DFT results

Task: estimate the r²SCAN+rVV10 result for Hf$_{0.6}$Al$_{0.16}$Zr$_{0.16}$Si$_{0.08}$O$_{1.92}$ glass (remark: a learned potential made the glass).
Answer: electronic dielectric constant 4.08 and static dielectric constant 17.8

Task: estimate the HSE result for an O vacancy defect (VO) in Al–O glass (40 at.% Al and 60 at.% O) (mean across sites) (remark: this method failed its lab check; a learned potential made the glass).
Answer: transition level above valence band (+2/0) 3.93 eV, transition level below conduction band (+2/0) 1.54 eV, transition level above valence band (0/-2) 5.37 eV and transition level below conduction band (0/-2) 0.09 eV

Q: What does r²SCAN+rVV10 give for Al$_{0.75}$Ti$_{0.25}$O$_{1.63}$ glass (remark: a learned potential made the glass; this method failed its lab check; its conductivities tend to be low)?
A: The Allen-Feldman thermal conductivity at 300 K is 1.45 W/(m K) and the thermal diffusivity at 300 K is 0.561 mm²/s.

Task: estimate the r²SCAN+rVV10 result for amorphous Si56B34Mg10 oxide (remark: a learned potential made the glass).
Answer: density 2.142 g/cm³, Young's modulus 48.293 GPa, mean coordination of the cations 3.710, mean bond length 1.600 Å and formation energy -2.810 eV/atom

Task: estimate the r²SCAN+rVV10 result for Si-N-H glass (39 at.% N and 11 at.% H, balance Si, 2.552 g/cm3) (remark: a learned potential made the glass).
Answer: harmonic heat capacity (500 K) 0.986 J/(g K) and harmonic heat capacity (600 K) 1.05 J/(g K)

Task: estimate the r²SCAN+rVV10 result for Ge$_{0.42}$Sb$_{0.27}$Te$_{0.31}$ glass (remark: a learned potential made the glass; this method failed its lab check; its conductivities tend to be low).
Answer: Allen-Feldman thermal conductivity (600 K) 0.170 W/(m K)

Q: What does r²SCAN+rVV10 give for silicon aluminum oxynitride glass (Al/(Si+Al) = 0.26, N/(N+O) = 0.08) (remark: a learned potential made the glass)?
A: The harmonic heat capacity (100 K) is 0.254 J/(g K), the harmonic heat capacity (150 K) is 0.410 J/(g K), the harmonic heat capacity (200 K) is 0.542 J/(g K), the harmonic heat capacity (250 K) is 0.652 J/(g K), the harmonic heat capacity (300 K) is 0.745 J/(g K) and the harmonic heat capacity (400 K) is 0.885 J/(g K).

Q: What does r²SCAN+rVV10 give for Si$_{0.6}$B$_{0.4}$O$_{1.8}$ glass (remark: a learned potential made the glass)?
A: The density is 2.104 g/cm³, the Young's modulus is 44.176 GPa, the mean coordination of the cations is 3.595, the mean bond length is 1.536 Å and the formation energy is -2.801 eV/atom.

Task: estimate the r²SCAN with HSE06's shift result for Zr$_{0.81}$Al$_{0.13}$La$_{0.06}$O$_{1.9}$ glass (remark: a learned potential made the glass).
Answer: calculated Tauc gap 5.206 eV and refractive index at 633 nm 2.146

Q: What does r²SCAN+rVV10 give for Si$_{0.51}$B$_{0.49}$O$_{1.75}$ glass (remark: a learned potential made the glass; the cells have voids)?
A: The longitudinal speed of sound is 4.52 km/s and the transverse speed of sound is 2.70 km/s.

Q: What does r²SCAN+rVV10 give for Ti$_{0.56}$Al$_{0.3}$Ge$_{0.14}$O$_{1.85}$ glass (remark: a learned potential made the glass)?
A: The density is 3.851 g/cm³, the Young's modulus is 118.042 GPa, the mean coordination of the cations is 5.140, the mean bond length is 1.895 Å and the formation energy is -3.032 eV/atom.

Q: What does r²SCAN+rVV10 give for Sn$_{0.79}$Zn$_{0.21}$O$_x$ glass (remark: a learned potential made the glass)?
A: The mean Born charge (O) is -2.06 e, the mean Born charge (Sn) is 4.07 e and the mean Born charge (Zn) is 2.24 e.